DFT results

Zr3Te4 (C2/m), (40-1) surface plane, Te-terminated, with Zr and Zr beneath and, on the other side, Te-terminated, with Zr beneath | r2SCAN+rVV10 | average surface energy of the two slab faces 0.84 J/m^2 | mean tensile surface stress τ (in-plane average) 0.3 N/m
Ti2VO6 (P42/mnm), (101) surface plane, O-terminated, with V beneath and, on the other side, O-terminated, with Ti, O, O and Ti beneath | r2SCAN+U | average surface energy of the two slab faces 1.12 J/m^2 | occupied surface-state level above the bulk VBM 0.31 eV | mean tensile surface stress τ (in-plane average) -1.7 N/m
Ti3Ni4P4 (Pm), (10-1) surface plane, P-terminated, with Ti beneath and, on the other side, TiP-terminated, with Ti beneath | r²SCAN | average surface energy of the two slab faces 2.08 J/m^2 | mean tensile surface stress τ (in-plane average) 1.0 N/m
AgCuZnSiTe4 (I-4), (101) surface plane, Ag-terminated, with Te beneath and, on the other side, Te-terminated, with Si beneath | r2SCAN+rVV10 | average surface energy of the two slab faces 0.56 J/m^2 | mean tensile surface stress τ (in-plane average) 0.3 N/m
ordered Mg0.25Cd0.75Se (P-43m), (110) surface plane, MgCdSe2-terminated, with Cd2Se2 beneath and, on the other side, Cd2Se2-terminated, with MgCdSe2 beneath | r2SCAN+rVV10 | average surface energy of the two slab faces 0.52 J/m^2 | mean tensile surface stress τ (in-plane average) 0.2 N/m
Sc5TiZn6 (Cmmm), (001) surface plane, terminated by 3 Zn, with Sc2Ti beneath and, on the other side, terminated by 3 Sc, with 3 Zn beneath | r²SCAN | average surface energy of the two slab faces 1.63 J/m^2 | mean tensile surface stress τ (in-plane average) 1.4 N/m
Cs5Cd2Tl11 (Amm2), (001) surface plane, Tl-terminated, with Tl, 2 Tl, 2 Tl (out of CsTl2) and 2 Cd beneath and, on the other side, terminated by Cs (out of CsTl2), with 2 Cs, Tl, 2 Tl, 2 Cs and 2 Tl beneath | r²SCAN | average surface energy of the two slab faces 0.37 J/m^2 | mean tensile surface stress τ (in-plane average) 0.1 N/m
Rb2Be2Si2O7 (Pnn2), (010) surface plane, Rb2O-terminated, with Si beneath and, on the other side, Si-terminated, with Be2O6 beneath | r²SCAN | average surface energy of the two slab faces 0.80 J/m^2 | occupied surface-state level above the bulk VBM 0.90 eV | mean tensile surface stress τ (in-plane average) -0.1 N/m
Cu2CdSnTeSe3 (Cm), (110) surface plane, terminated by a half layer of Te, with Cu beneath and, on the other side, terminated by a half layer of Te, with Cd beneath | r2SCAN+rVV10 | average surface energy of the two slab faces 0.63 J/m^2 | mean tensile surface stress τ (in-plane average) 0.6 N/m
LaNi2Rh3 (P6/mmm), (10-11) surface, ending in LaRh2 over Ni and, on the other side, ending in Ni over Rh | r²SCAN | average surface energy of the two slab faces 2.04 J/m^2 | mean tensile surface stress τ (in-plane average) 2.0 N/m
Sr3CoRuO6 (C2/c), (110) surface, ending in Sr over O and O and, on the other side, ending in O over Sr and Co | r2SCAN+U | average surface energy of the two slab faces 1.19 J/m^2 | mean tensile surface stress τ (in-plane average) 0.2 N/m
RhGa3 (P42/mnm), (100) surface plane, terminated by 2 Ga, with 2 Ga and Rh beneath and, on the other side, terminated by 2 Ga, with Rh beneath | r²SCAN | average surface energy of the two slab faces 1.17 J/m^2 | mean tensile surface stress τ (in-plane average) 0.7 N/m